Simulation summary

As measured, PtS (P42/mmc) has an optical gap of 0.8 eV (tetragonal, B17, polycrystal). With rev-vdW-DF2, we obtain for PtS in P42/mmc a computed band gap of 0.41 eV. With r2SCAN+D3, we obtain for C15 HfZn2 in Fd-3m a spin moment of Hf of 0.60 μB.